Computed values

F transport along the Σ5 (001) twist grain boundary in fcc Rh by GGA-PBEsol (remark: the same calculation in r2SCAN missed its lab check) → solute segregation energy from the preferred site in bulk rhodium (negative for binding) -1.34 eV
cubic Pt (platinum) (space group Fm-3m), Ni_Pt at the unstable stacking fault along the 1/6[11-2] slip path on (111) by r²SCAN (remark: this method probably overstates the magnetism) → Bader charge of Ni at the site nearest the fault plane 0.64 e, nearest-neighbour distance of Ni at the site closest to the fault plane 2.697 Å, QTAIM charge of Ni at a site remote from the fault 0.64 e, shortest interatomic distance to Ni at a site far from the fault 2.723 Å, V_rel (far from the fault) -3.1 Å3
initially bare β-Si3N4(10-10), after adsorbing 1.5 H per nm², 1.32 nm² cell by r²SCAN+rVV10 (remark: from a provisional projection) → mean ICOHP of the intact N–Si back bonds before modification, for surface N bonded to 1 H of the added atoms -10.63 eV, mean ICOHP of the intact N–Si back bonds after modification, for surface N bonded to 1 added H -8.65 eV
a-SiO2, 1.4 free OH per square nanometre, ligand transfer O* + CF4 → O-CF3* + F*, which hands F to a top Si atom (originally bonded to 4 O), cell area 1.45 nm² by ωB97M-V//r²SCAN+rVV10 (remark: not checked against measurements; one patch of a glass that a learned potential made; the site is in a strained three-membered ring; the surface is metastable, as it has a lower form) → ΔE_ads before reaction (negative if bound) -0.31 eV, reaction energy relative to the separated reactants -1.02 eV, E_rxn at the lowest-energy site found, separated reactants → product -2.00 eV
m-zirconia, Y_Zr–H_i complex, energetically preferred configuration in each charge state by r²SCAN (remark: not checked against measurements) → lowest eigenvalue of the elastic dipole tensor in charge state 0 (positive for lattice expansion) 4.2 eV, middle principal value of the elastic dipole tensor P_ij at q = 0 (positive = expands the crystal) 8.4 eV, maximum eigenvalue of the elastic dipole tensor P_ij for q = 0 (positive = expansive) 13.2 eV
otherwise clean GaSb(110), reaction CH3* + H* → CH4(g) (recombinative desorption) at two top atoms that face each other across a trough (Ga-CH3 and Sb-H), 1.58 nm² cell by HSE06-D3(BJ)//r²SCAN+rVV10 (remark: not checked against measurements) → reaction energy including product desorption -0.68 eV, reaction energy with products still adsorbed -0.91 eV, ΔE_des of the gaseous product 0.23 eV
Ta diffusion along the Σ3 (111)[1-10] symmetric tilt grain boundary in bcc Mo by RPBE (remark: the same calculation in r2SCAN missed its lab check) → migration barrier of the Ta_Mo–V_Mo complex in the [1-10] direction 1.31 eV, migration barrier of the Ta_Mo–V_Mo complex in the [11-2] direction 1.31 eV, E_m of the Ta interstitial/interstitialcy along [1-10] 2.03 eV, E_m of the Ta interstitial/interstitialcy along [11-2] 2.03 eV
reaction Ir(EtCp)(chd)* → Ir(cyclo[CH2CHCHCHCHCH])(EtCp)* + H* on Ir(211) precovered with 7.7 O per nm², 1.82 nm² cell, chd: 1,3-cyclohexadiene by RPBE//rev-vdW-DF2 (remark: a lower path may have been missed) → transition-state energy relative to the gas-phase reactant 2.50 eV
Si(100)-(2×1):Cl with one Cl per dimer Si atom, one impact of a neutral 50 eV Xe atom, normal incidence, aim point 0.1 Å from the highest-lying Si, line–atom distances 0.75 Å (Cl, 1.9 Å above top) and 0.10 Å (Si, at top), 0 K slab by r²SCAN molecular dynamics (remark: not checked against measurements; a longer run might end differently; not converged with the k-mesh; one trajectory, not a mean) → count of broken slab bonds among the remaining atoms after relaxation 10, newly formed bond count in the slab among the atoms that remain, after relaxation 10
zircon-type ZrSiO4, P_Si–Va_Si complex, 0 charge state, S = 1/2, symmetry close to Cs by DD-PBE0 on HSE06 geometries → total net spin on oxygen atoms 1.02 electrons, total net spin on phosphorus atoms 0.00 electrons, total net spin on silicon atoms 0.00 electrons, total net spin on zirconium atoms -0.02 electrons
chlorinated α-Al2O3(0001), with 5.1 terminal Cl and 5.1 bridging OH per nm², C atom (in C2H5Zn; bonded to 3 H and C) of the adsorbed product of the step O-H* + ZnEt2 → O-ZnEt* + C2H6, coverage 0.73 per nm² by r²SCAN ΔSCF on r²SCAN+rVV10 geometries (remark: not checked against measurements; the product may have lower forms) → C 1s binding energy shift vs. C bonded to 3 H and C in gas-phase DEZ -0.43 eV, initial-state part of the C 1s shift (relative to C bonded to 3 H and C in gaseous ZnEt2) 0.58 eV, C 1s CLS, final-state part, vs. C bonded to 3 H and C in ZnEt2(g) -1.01 eV
amorphous Ga2O3, O atom (bonded to 3 Ga; 2.91 Å from the defect) at an O vacancy (charge +2; the missing O was bonded to 3 Ga; nearest metals Ga at 2.1 Å, Ga at 2.1 Å, Ga at 2.2 Å, Ga at 3.1 Å and Ga at 3.1 Å) by HSE06 on r²SCAN geometries (remark: such values missed their lab check; a learned potential made the glass) → ¹⁷O C_Q 5.58 MHz